Crystal; Space group; Case; Method; Remark; Result
clean (111) surface of platinum; -; one impact of a neutral 4 eV Xe atom, approach at 45° from perpendicular, extrapolated incoming path passing two first-layer Pt atoms at 1.61 and 1.20 Å, target temperature 0 K, depth increasing inward from the highest host atom; r²SCAN molecular dynamics; one trajectory, not a mean; "gain in potential energy (at 1.3 fs) -0.06 eV; gain in potential energy (at 27.2 fs) -0.10 eV; gain in potential energy (at 53.6 fs) -0.12 eV; gain in potential energy (at 80.1 fs) -0.05 eV; gain in potential energy (at 107.2 fs) 0.45 eV; gain in potential energy (at 130.8 fs) 1.19 eV"
amorphous HfO2 film surface carrying 6.7 fluorine atoms per nm²; -; reaction Hf(OCH3)* + 3 F* → Hf vacancy + HfF3(OCH3)(g) at a top Hf atom (originally bonded to 5 F and 1 O), A = 1.19 nm² per surface cell; r²SCAN+rVV10; "not checked against measurements; one patch of a glass that a learned potential made; the surface is metastable, as it has a lower form"; desorption energy of the etch product 4.64 eV
gas-phase dissociation In(vinyl)3 → In(vinyl)2 + C2H3; -; -; PBE0-D3(BJ)//ωB97X-D3(BJ); not checked against measurements; bond dissociation energy at 0 K 2.97 eV
gas-phase reaction AlH2(MeCp) → AlH3 + cyclo[C(CH2)CHCHCHCH]; -; -; transition-state theory on ωB97M-V//PBE0-D3(BJ) with Lindemann falloff; "this method missed its lab check on main-group rates; the saddle lies below the separated products; a bond opens before this saddle, over an unknown barrier"; log10 of an upper bound on the rate constant in s⁻¹ (300 °C, in 100 Pa of N2) -5.4
bare (001) face of tetragonal-phase SrTiO3, terminated by a TiO2 plane; -; etch step CF4(g) → CF2 (on 1 O) + 2 F (each on 1 Ti) (CF4 breaking its C-F bond), A = 1.21 nm² per surface cell; transition-state theory on r²SCAN+rVV10; not checked against measurements; "log10 of the rate of crossing the barrier in s⁻¹ (from the gas at 1 Torr, per free site, 25 °C) -27.0; log10 of the rate of crossing the barrier in s⁻¹ (from the gas at 1 Torr, per free site, 250 °C) -14.7; log10 of the rate of crossing the barrier in s⁻¹ (from the gas at 1 Torr, per free site, 600 °C) -7.9; log10 of the rate constant of crossing the barrier in s⁻¹ (from the adsorbed state, 25 °C) -21.9; log10 of the rate constant of crossing the barrier in s⁻¹ (from the adsorbed state, 250 °C) -7.5; log10 of the rate constant of crossing the barrier in s⁻¹ (from the adsorbed state, 600 °C) 0.2"
nitrided SiO2 on 4H-SiC(11-20); -; "C atom (bonded to 4 Si at 1.91 to 1.96 Å; 0.6 Å into the 4H-SiC from the interface) in a stack"; r²SCAN ΔSCF on HSE06 geometries; "atoms' shifts narrowly missed their lab check; one small model of the interface"; core-level C 1s binding-energy shift (relative to the mean line inside the 4H-SiC) 0.77 eV
Gd substituting for Hf paired with an O vacancy at the 180° domain wall on (010) in polar orthorhombic (Pca2₁) Hf0.5Zr0.5O2; -; Pbca-type DW (tetragonal-mode reversal, no polar-layer shift), alternating (001) cation planes, charge state +1, complex at (0, 0, 0) and (0.25, -0.25, 0.25) of the nonpolar parent, 3-coordinate O site, 53 Å² of DW per complex, DW migration with O crossing the cation plane; LDA on r²SCAN+rVV10 geometries; "not checked against measurements; uncorrected for its images' field, which can attract the wall"; "barrier for the wall to step through the defect (easier direction) 0.879 eV; barrier for the wall to step through the defect (harder direction) 1.021 eV; highest overall climb for the wall to pass the defect (easier direction) 0.976 eV; highest overall climb for the wall to pass the defect (harder direction) 1.021 eV"
gaseous ZrCp(NMe2)2⁺; -; singlet, cation of: (cyclopentadienyl)bis(dimethylamido)zirconium; ωB97X-D3(BJ); -; "shortest Zr-C distance (center to ligand) 2.449 Å; longest Zr-C distance (center to ligand) 2.511 Å; shortest Zr-N distance (center to ligand) 1.973 Å; longest Zr-N distance (center to ligand) 2.008 Å; smallest Cp-Zr-N angle 110 degrees; largest Cp-Zr-N angle 120 degrees"
aqueous conversion of [WO(HO2)(H2O2)(O2)(OH)] (roughly pentagonal bipyramidal, singlet, ligand bound by 3 O and 2 OH, protonated at O and coordinated O ×2) to [WO(H2O2)(O2)2(H2O)] (pentagonal bipyramidal, singlet, ligand bound by 4 O and 1 OH, protonated at O and coordinated O); -; "balanced by liquid water; ligand, in any protonation state: peroxide"; ωB97M-V/SMD//B3LYP-D4 with no outer waters; not checked against measurements; standard Gibbs energy change at 25 °C 5.4 kJ/mol
gaseous SnMe(NH2); -; name: amido(methyl)tin; CCSD(T)//ωB97X-D3(BJ); not checked against measurements; "vertical ionization energy 8.36 eV; adiabatic ionization energy 8.08 eV; vertical electron affinity 0.13 eV; adiabatic electron affinity 0.36 eV; anion vertical detachment energy 0.53 eV"
rearranged fluorinated rutile TiO2(110) with F at terminal and bridging sites, after HF adsorption to a coverage of 3.5 nm⁻²; -; A = 1.15 nm² per surface cell; r²SCAN+rVV10; "a rebuilt layer, which a real surface needn't reach; from a provisional projection; sensitive to the slab's thickness"; "mean F-Ti ICOHP (added F bonded to 1 Ti) -5.59 eV; mean F-Ti bond order ICOBI (added F bonded to 1 Ti) 0.81"
vacancy of S beside a vacancy of S across the layer in free-standing monolayer 2H-WS2; -; -; HSE06 hybrid DFT; not checked against measurements; binding energy (positive if they attract) (between neutral defects) 0.17 eV
Ta3Ga2; P4/mbm; after r2SCAN structural relaxation; r²SCAN + Boltzmann transport with a constant mean free path; not checked against measurements; "transverse orbital magnetoresistance Δρ/ρ (averaged over three axes, with field times mean free path at 100 T nm) 1.3 %; transverse orbital magnetoresistance Δρ/ρ (averaged over three axes, with field times mean free path at 1000 T nm) 36 %; longitudinal orbital magnetoresistance Δρ/ρ (averaged over three axes, with field times mean free path at 100 T nm) 0.30 %; longitudinal orbital magnetoresistance Δρ/ρ (averaged over three axes, with field times mean free path at 1000 T nm) 6.8 %"
gas-phase dissociative electron attachment e⁻ + YH(OMe)2 → YH(OMe) + OCH3⁻; -; -; CCSD(T)//ωB97X-D3(BJ); not checked against measurements; thermochemical threshold energy at 0 K 3.50 eV
α-quartz silica; P3_221; Be substitutional on Si, charge -1, spin 1/2, about C1 symmetry, nucleus: Si with 4 O at 1.61 to 1.63 Å, 3.51 Å from the atom with the most spin; DD-PBE0 on HSE06 geometries; -; net spin on the atom (in its Voronoi cell) 0.003 electrons
tetragonal (P42/nmc) phase of HfO2 doped with Sc on 12.5% of cation sites, with 3.12% of the O sites vacant for charge compensation; -; polar-phase (111) in-plane lattice, ε∥ = 0%, this phase in its lowest-energy epitaxial orientation, single quasirandom Hf28Sc4O62 supercell; DFT-LDA; "not checked against measurements; the tetragonal cell is distorted, and is tetragonal only on average"; mean optical permittivity 5.11
non-crystalline In–Ga–Zn oxide with [In]:[Ga]:[Zn] = 1:2:1; -; "Zn atom (neighbours O at 1.91, 1.94, 1.97 and 1.99 Å; nearest metal Ga at 2.85 Å), pristine structure from quench run 4"; r²SCAN ΔSCF; "not checked against measurements; a learned potential made the glass"; core-level Zn 2p binding-energy shift (relative to its element's mean in the defect-free film) -0.24 eV
La-doped wurtzite Zn0.67Mg0.33O with La on 12.5% of cation sites and charge-compensating vacancies on 6.25% of cation sites; -; zero external stress, random alloy modelled by one Zn23Mg16La6O48 SQS; r²SCAN+rVV10; not checked against measurements; "static permittivity perpendicular to c (at fixed strain) 10.33; static permittivity along c (at fixed strain) 12.91"
BaZn2Si2; I4/mmm; after r2SCAN structural relaxation; LAK + Boltzmann transport with a constant mean free path; "the same calculation in r2SCAN missed its lab check; a component's sign depends on the scattering that is assumed"; "ordinary weak-field Hall coefficient at 295 K (negative if electron-like) (field along a) 7.72 ×10⁻¹⁰ m³/C; ordinary weak-field Hall coefficient at 295 K (negative if electron-like) (field along c) 2.46 ×10⁻¹⁰ m³/C; ordinary weak-field Hall coefficient at 295 K (negative if electron-like) (averaged over directions) 5.97 ×10⁻¹⁰ m³/C"
formation of TiCpCl2* + AlClI2* from TiCpCl3* + AlI2* on the Al-terminated Al3Ti(110) slab; -; -; harmonic transition-state theory on r²SCAN+rVV10//rev-vdW-DF2; "the same calculation in rev-vdW-DF2 missed its lab check on barriers; may include the slab's own magnetism; the program warned about an electronic state; the path may rise further; only an estimate, as no saddle converged"; "log10 of the forward rate constant in s⁻¹ (200 °C, per site at unit coverages) 10.7; log10 of the forward rate constant in s⁻¹ (300 °C, per site at unit coverages) 10.9; log10 of the forward rate constant in s⁻¹ (400 °C, per site at unit coverages) 11.1; log10 of the backward rate constant in s⁻¹ (300 °C, per site at unit coverages) 3.4"
theta-aluminum oxide; -; complex formed by a F substitutional on O and a vacant O site, most stable configuration on the diffusion path; DFT (PBEsol); not checked against measurements; "lowest principal value of the elastic dipole (positive if it expands the crystal) (charge +1, Fermi level at the valence band top) -3.9 eV; middle principal value of the elastic dipole (positive if it expands the crystal) (charge +1, Fermi level at the valence band top) -1.2 eV; highest principal value of the elastic dipole (positive if it expands the crystal) (charge +1, Fermi level at the valence band top) 2.0 eV"
third transition state in the aqueous cleavage of the Si-O bond of Si(CH3)(OH)2-OH (a cluster model of a low-k organosilicate) by HF; -; "3 further explicit waters, etchant at 1 mol/L, associative path; at this point: Si-O breaks"; ωB97M-V/SMD//B3LYP-D4; -; "Si-O Wiberg bond order (bond to the leaving group) 0.21; intrinsic atomic orbital charge on the central Si 1.86 e; intrinsic atomic orbital charge on the leaving O -0.77 e"
Zr-O bond-breaking step in the wet etch of Zr(OH)3-OSi(OH)3 (cluster model of Zr silicate) by aqueous H2O2 (O-O bond retained); -; 3 additional explicit water molecules, 1 M etchant, pathway in which the metal first binds the incoming group; r²SCAN-D4/SMD//B3LYP-D4; "this method missed its lab check; includes the metal's uptake of water; the metal may hold too few waters; forms with a further bridge, which can be much lower, were left out"; "Gibbs energy of the reactant complex relative to the separated reactants (25 °C) -23.2 kJ/mol; Gibbs energy of the first transition state relative to the separated reactants (Zr-O forms, 25 °C) -15.9 kJ/mol; Gibbs energy of the first intermediate relative to the separated reactants (with the bond whole and a new group other than water on the metal, 25 °C) -36.6 kJ/mol; Gibbs energy of the second transition state relative to the separated reactants (3 H transfers, 25 °C) -22.5 kJ/mol; Gibbs energy of the second intermediate relative to the separated reactants (with the bond whole and a new group other than water on the metal, 25 °C) -55.2 kJ/mol; Gibbs energy of the third transition state relative to the separated reactants (Zr-O forms and 2 H transfers, 25 °C) -37.8 kJ/mol"
SbH3 adsorbed on bare Cu(111); -; coverage 1.14 per nm², intact; RPBE; "the same calculation in r2SCAN+rVV10 missed its lab check; at best metastable, as a reacted form is lower in r2SCAN+rVV10"; adsorption energy (negative if bound) -0.19 eV
amorphous Ta2O5 with 4.7 OH/nm²; -; bis(2,4-dimethylpentadienyl)ruthenium adsorbed, in-plane cell area 1.27 nm², pressure of the gas 10 Pa; transition-state theory on optB88-vdW//r²SCAN+rVV10; "not checked against measurements; one patch of a glass that a learned potential made; the slab has a lower form"; log10 of the equilibrium fractional coverage by the intact molecule, ignoring reactions (250 °C) -1.0
tungsten disilicide; I4/mmm; isolated [110] nanowire with a diameter of 1.65 nm, made, 72 atoms per unit cell, composition W24Si48, T = 300 K, transport along the wire axis; r2SCAN meta-GGA; "not checked against measurements; magnetic here, unlike the bulk, perhaps spuriously; functionals differ widely on its moments; its moments gain little, and may vanish with more k-points; the k-mesh may miscount a channel"; "ballistic conductance 4.51 G₀; ballistic conductance per cross-sectional area 0.164 ×10¹⁵ S/m²; ratio to the bulk's ballistic conductance per area 1.25; ratio to the bulk's conductivity (at the same constant relaxation time) 0.284; share of the ballistic conductance in the majority spin channel 65 %"
gaseous HCS; -; name: thioformyl radical; ωB97M-V//ωB97X-D3(BJ); not checked against measurements; "vertical ionization energy 8.42 eV; vertical electron affinity 0.31 eV; adiabatic electron affinity 0.91 eV; anion vertical detachment energy 1.36 eV"
6-atom W cluster on TiN(111), with a full layer of O in the places of the next N, and H on one O in three; -; lowest-energy isomer identified, without surface reaction; RPBE; "the same calculation in r2SCAN+rVV10 missed its lab check; a larger cell may hold a lower, longer shape; rests on an intact structure that is metastable against reacting with the surface; an idealized termination"; "energy per atom relative to the bulk metal 2.88 eV; binding energy per atom against free atoms (positive if bound) 4.78 eV; energy to split into adsorbed clusters of 4 and 2 atoms 6.30 eV; energy to split into adsorbed clusters of 3 and 3 atoms 6.55 eV"
180° domain wall on (010) in polar orthorhombic (Pca21) Zr0.944Ti0.056O2; -; tetragonal pattern carried through the wall, polar layers unshifted, one random solid-solution snapshot, N = 216 sites; r²SCAN+rVV10; -; "mean bond length of Zr (inside a domain) 2.159 Å; mean bond length of Ti (inside a domain) 2.084 Å; mean bond length of Zr (at the wall) 2.207 Å"
Si–Si bond cleavage by aqueous OH⁻ at the (100)-like SiH(OH)-Si edge site of the H-terminated Si10 cage cluster; -; 3 additional explicit H₂O, etchant at 1 mol L⁻¹, associative reaction path; PBE0-D3(BJ)/SMD//B3LYP-D4; this method missed its lab check; "Gibbs energy barrier at 25 °C (largest rise from the reactants or any minimum reached first) 65.8 kJ/mol; log10 of the Eyring rate per bond in s⁻¹ (25 °C, 1 mol/L of etchant) 1.3"
adsorbed Al atom on Al/Hf-terminated HfAl(111) (CrB structure); -; most stable termination, unreconstructed; DFT (PBEsol); the same calculation in r2SCAN missed its lab check on pure metals' adatoms; "migration barrier (along [10-1]) 0.76 eV; activation energy of diffusion, formation plus migration (along [10-1], stoichiometric crystal at 300 °C) 1.30 eV; migration barrier (across [10-1]) 1.09 eV; activation energy of diffusion, formation plus migration (across [10-1], stoichiometric crystal at 300 °C) 1.64 eV"
rearranged form of amorphous InGaZnO4 with OH, after replacing 5.2 OH per nm² by F; -; removal of one surface atom as InF3(g), 1.16 nm² cell; rev-vdW-DF2//r²SCAN+rVV10; "not checked against measurements; an upper bound; one patch of a glass that a learned potential made"; removal energy (at the easiest site found, with any ligands taken from the surface) 4.49 eV